Calculated properties

Compound	Symmetry	Theory	Remark	Result	expt.
CsLiPbBr4	P21/m	r2SCAN+rVV10	-	ΔH_f -1.53 eV atom⁻¹	-
Tl3BiSc2Se6	C2/m	r2SCAN+rVV10	-	mean Bader atomic volume of thallium 29.6 Å^3; mean Bader atomic volume of bismuth 23.0 Å^3; mean Bader atomic volume of scandium 11.1 Å^3; mean Bader atomic volume of selenium 31.6 Å^3	-
Rb3Tl2InCl6	C2/m	r2SCAN+rVV10	-	minimum indium–chlorine bond distance d_min 3.20 Å; minimum thallium–chlorine bond distance d_min 3.21 Å; minimum rubidium–chlorine bond distance d_min 3.24 Å	-
Ca2MgNpO6	P21/c	r2SCAN+U	-	size of the Mg NMR quadrupolar coupling C_Q 1.33 MHz; maximum magnesium nuclear quadrupole resonance (NQR) frequency 0.387 MHz	-
RhCuZn3	Cmcm	r²SCAN	-	mean Bader atomic volume of rhodium 16.9 Å^3; mean Bader atomic volume of copper 12.0 Å^3; mean Bader atomic volume of zinc 12.4 Å^3	-
SrNi	Cmcm	r²SCAN	-	wavelength of the dip in R(λ) 600 nm; dip reflectance 46 %	-
Rb2LiSbCl6	Fm-3m	r2SCAN+rVV10	-	maximum chlorine nuclear quadrupole resonance (NQR) frequency 10.3 MHz	-
BaAu2SnSeS3	P1	r2SCAN+rVV10	-	Sn 5p orbital occupancy per atom 2.0; Se 4p orbital occupancy per atom 4.7; VBM-referenced center of mass of the occupied Se 4p partial DOS -3.17 eV; S 3p orbital occupancy per atom 4.8; VBM-referenced center of mass of the occupied S 3p partial DOS -3.44 eV	-
SrBi2O4	I41	r²SCAN	-	modulus of rigidity (G) 15.7 GPa; modulus of elasticity in tension 42.8 GPa; Poisson's ratio 0.36; density 7.21 g/cc; bulk modulus of elasticity 50.5 GPa; universal elastic anisotropy index 1.3	SrBi2O4 (C2/m): density = 7.392 g/cm³ (from XRD lattice parameters)
Ba7PS5	Cmcm	r2SCAN+rVV10	-	mean Bader atomic volume of barium 30.0 Å^3; mean Bader atomic volume of phosphorus 47.1 Å^3; mean Bader atomic volume of sulfur 36.9 Å^3	-
DyPtF7	P21/c	r²SCAN	-	bulk modulus K 59 GPa	-
KErP2S7	P21/c	r²SCAN	-	K 3p orbital occupancy per atom 6.0; VBM-referenced center of mass of the occupied K 3p partial DOS -12.89 eV; Er 5d orbital occupancy per atom 1.8; P 3p orbital occupancy per atom 2.8; S 3p orbital occupancy per atom 4.6; VBM-referenced center of mass of the occupied S 3p partial DOS -2.16 eV	-
BaMg4Au4	P42/nmc	r²SCAN	-	minimum magnesium–gold bond distance d_min 2.72 Å; minimum barium–gold bond distance d_min 3.49 Å	-
CsHgVBr6	C2	HSE	-	computed lowest direct bandgap 2.55 eV; computed SOC-corrected band gap 2.39 eV	-
Dy5Ni2Sb	I4/mcm	r²SCAN	-	electronic DOS at the Fermi energy 0.76 per eV per atom	-
CoPtRuO6	P-31c	r2SCAN+U	metallic, and in good metals electrons carry most of the heat	bulk modulus divided by modulus of rigidity 2.22; speed of sound (longitudinal) 5.45 km s⁻¹; transverse sound velocity 2.89 km s⁻¹; mean acoustic wave velocity 3.23 km s⁻¹; Debye temperature θ_D 437 K; minimum phonon thermal conductivity 1.3 W/(m·K)	-
iron monoaluminide	Imma	r²SCAN	-	Re(ε) at 633 nm 2.8; imaginary relative permittivity (2nk) at 633 nm 15	-
Mn2Pd8Al	C2/m	r²SCAN	-	partial DOS of Mn 3d states at E_F per eV and Mn atom 0.13; partial DOS of Pd 4d states at E_F per eV and Pd atom 0.23; partial DOS of Al 3p states at E_F per eV and Al atom 0.32	-
CoPtCu	Pmmn	HSE	-	computed E_g 0.00 eV	-
La2MgNi9	R3m	r²SCAN	-	plasma frequency ω_p 2.18 eV; square root of the mean-square Fermi velocity 1.90 ×10⁵ m/s; ρλ 21.3 ×10⁻¹⁶ Ω m²; minimum unscreened plasma frequency 1.92 eV; maximum plasma frequency 2.30 eV; ρ × λ (best axis) 20.0 ×10⁻¹⁶ Ω m²	-
Ca2FeAl2Si4BO16	P-1	r2SCAN+U	-	depth of the opposite-spin VBM below the overall VBM 0.00 eV; CBM offset between the two spin channels 3.11 eV	-
La2Pd3AlSi4	P-4m2	r²SCAN	-	ΔH_f -0.88 eV atom⁻¹	-
heptascandium decachloride	C2/m	r²SCAN	-	electron count per formula unit in the interstitial region 0.52	-
Cs2Sn2Ge2O7	P-3m1	r²SCAN	-	computed E_g 3.17 eV	-